DFT results

crystal, case, method, remark, result
non-crystalline Al2O3 with an areal fluorine density of 7.2 atoms nm⁻², "reaction [C6H6N]H* + Hf(NMe2)4 → [C6H6N]Hf(NMe2)3* + HNMe2 (Hf(NMe2)4 = tetrakis(dimethylamido)hafnium) at a full inhibitor layer of aniline (bound by aniline → aniline*; 0.9 per nm²), in-plane cell area 1.11 nm²", rev-vdW-DF2//r2SCAN+rVV10, not checked against measurements; one patch of a glass that a learned potential made; the slab has a lower form, reaction energy (from the separated reactants to the adsorbed products) -1.30 eV; reaction energy (from the separated reactants to the separated products) -0.48 eV
pristine (100) surface of TiN, "reaction LaCp3 → C15H14La* + H* (by C-H scission, on the surface's metal atoms; LaCp3 = tris(cyclopentadienyl)lanthanum) at a full inhibitor layer of aniline (bound by aniline → C6H6N* + ½ H2; 4.5 per nm²), less one molecule per cell,, in-plane cell area 1.78 nm²", optB88-vdW//r2SCAN+rVV10, not checked against measurements, "transition-state energy (relative to the separated reactants) -0.12 eV; activation barrier (from the adsorbed state) 1.09 eV; shift of the transition-state energy by the inhibitor (inhibited less uninhibited surface, each at its best site) -0.03 eV"
"amorphous Si3N4 with 4.3 NH2 and 4.3 NH per nm², carrying the product of RuCpEt(CO)2 → RuC9H10O2* (with new covalent bonds)", "reaction Ru(C5H5)Et(CO)2* + H2 → RuHEt(CO)2* + CpH, surface cell area 1.16 nm², p = 10 Pa", transition-state theory on r2SCAN+rVV10, not checked against measurements; its edge-sharing tetrahedra may be unusually reactive; one patch of a glass that a learned potential made; the reference surface relaxed to a lower form; the slab has a lower form, Arrhenius activation energy of the reaction from the adsorbed state (250 °C) 1.67 eV; log10 of the prefactor of the reaction from the adsorbed state in s⁻¹ (250 °C) 11.2; log10 of the rate constant of the reaction from the adsorbed state in s⁻¹ (250 °C) -4.8; log10 of the reverse rate constant in s⁻¹ (250 °C) 9.9; Arrhenius activation energy of desorption of the gaseous product (250 °C) 0.63 eV; log10 of the prefactor of desorption of the gaseous product in s⁻¹ (250 °C) 17.5
"Si0.5Ge0.5(100) whose mixed Si-Ge dimers bear OH on Si and H on Ge, on alternating sides of the row", "reaction O-[C3H9Si]* + Hf(NMe2)4 → O-Hf(NMe2)3* + [C3H9Si]NMe2 (Hf(NMe2)4 = tetrakis(dimethylamido)hafnium) at a full inhibitor layer of (dimethylamino)trimethylsilane (bound by SiMe3(NMe2) + H* → SiC3H9* + C2H7N; 3.3 per nm²), less one molecule per cell,, in-plane cell area 1.22 nm²", ωB97M-V//r2SCAN+rVV10, not checked against measurements; one random arrangement of the alloy, reaction energy (from the separated reactants to the adsorbed products) 0.08 eV; reaction energy (from the separated reactants to the separated products) -0.30 eV
"Ru (0001), bare", "reaction C7H18NSi* + H2O → SiMe3(NEt2) + OH* at a full inhibitor layer of (diethylamino)trimethylsilane (bound by SiMe3(NEt2) → SiC7H18N* + ½ H2; 1.9 per nm²), in-plane cell area 1.57 nm²", r2SCAN+rVV10, -, zero-point correction to the transition-state energy (relative to the separated reactants) -0.05 eV
GaN(0001) with θ(OH) = 0.75 and θ(H2O) = 0.25 per top-layer Ga atom, "reaction O-H* + MoO2Cl2 → O-MoO2Cl* + HCl, surface cell area 1.05 nm², p = 10 Pa", transition-state theory on optB88-vdW//r2SCAN+rVV10, r2SCAN+rVV10 missed its lab check on sticking probabilities; a lower path may exist; includes a rearrangement of the surface; other bonds change too; the polar slab has an unscreened field; the slab has a lower form, "log10 of the net rate per site in s⁻¹, ignoring competing reactions (150 °C) 0.9; log10 of the net rate per site in s⁻¹, ignoring competing reactions (250 °C) 0.2; log10 of the net rate per site in s⁻¹, ignoring competing reactions (350 °C) -0.3; log10 of the net rate per site in s⁻¹, ignoring competing reactions (450 °C) -0.6"
"disordered RuO2 layer on Ru(0001), with 3.8 OH per nm² (a model of ruthenium's native oxide)", "bis(tert-butylimido)bis(dimethylamido)molybdenum adsorbed, 1.57 nm² cell", transition-state theory on optB88-vdW//r2SCAN+rVV10, not checked against measurements; includes a change of the surface's moments; its electronic state is in doubt; one patch of a glass that a learned potential made, Arrhenius activation energy of molecular desorption (250 °C) 3.01 eV; log10 of the rate constant of molecular desorption in s⁻¹ (150 °C) -12.0; log10 of the rate constant of molecular desorption in s⁻¹ (250 °C) -5.1; log10 of the rate constant of molecular desorption in s⁻¹ (350 °C) -0.5; log10 of the rate constant of molecular desorption in s⁻¹ (450 °C) 2.9
"W (110), bare", "reaction [C4H9S]* + Ta(NMe2)5 → NMe2* + [C4H9S]Ta(NMe2)4 (Ta(NMe2)5 = pentakis(dimethylamido)tantalum) at a full inhibitor layer of butanethiol (bound by BuSH → C4H9S* + ½ H2; 6.1 per nm²), less one molecule per cell,, surface cell area 1.48 nm², p = 10 Pa", transition-state theory on rev-vdW-DF2//r2SCAN+rVV10, "not checked against measurements; an inhibitor lifts off the surface, over an unknown barrier; from a constrained structure, not a true saddle; the reference layer relaxed to a lower form; with estimated vibrations", log10 of the rate constant of the reaction from the adsorbed state in s⁻¹ (250 °C) -73.0
Si(100)-(2×1) surface with one NH2 and one H per dimer and all NH2 groups aligned on one side of the row, "reaction [C4H9S]* + MoO2Cl2 → Cl* + [C4H9S]MoO2Cl at a full inhibitor layer of butanethiol (bound by BuSH + NH2* → C4H9S* + NH3; 3.4 per nm²), in-plane cell area 1.18 nm²", HSE06-D3(BJ)//r2SCAN+rVV10, not checked against measurements, reaction energy (from the separated reactants to the adsorbed products) -0.65 eV; reaction energy (from the separated reactants to the separated products) 0.26 eV
hydroxylated m-ZrO2(-111) surface (bridging OH density 4.5 nm⁻²) with the adsorbed O-MoO2Br* formed by O-H* + MoO2Br2 → O-MoO2Br* + HBr, "reaction MoO2Br* + H2 → MoHO2* + HBr, in-plane cell area 1.33 nm²", rev-vdW-DF2//r2SCAN+rVV10, not checked against measurements; the adsorbed and transition states count from slightly different forms of the surface; the reference surface relaxed to a lower form, activation barrier (from the adsorbed state) 1.67 eV
"amorphous SiO2 with a methylated surface, used as a model of SiOCH, having 2.8 Si-CH3 and 1.4 OH per square nanometer", "(1,3-cyclohexadiene)(methylcyclopentadienyl)iridium adsorbed, surface cell area 1.45 nm², p = 10 Pa", transition-state theory on HSE06-D3(BJ)//r2SCAN+rVV10, not checked against measurements; one patch of a glass that a learned potential made; the slab may have a lower form, "log10 of the equilibrium fractional coverage by the intact molecule, ignoring reactions (250 °C) -6.0"
"Co(0001), with a full layer of H in fcc hollows", "reaction Ru(EtCp)2 → C14H17Ru* + H* (by C-H scission; Ru(EtCp)2 = bis(ethylcyclopentadienyl)ruthenium), 0.84 nm² cell, gas at 10 Pa", transition-state theory on rev-vdW-DF2//r2SCAN+rVV10, this method missed its lab check on sticking probabilities; another reaction may be faster; crowded by its periodic images, Arrhenius activation energy of the reaction from the adsorbed state (250 °C) 1.91 eV; log10 of the rate constant of the reaction from the adsorbed state in s⁻¹ (250 °C) -5.8; log10 of the reverse rate constant in s⁻¹ (250 °C) 12.9; log10 of the reaction probability per collision (250 °C) -15.4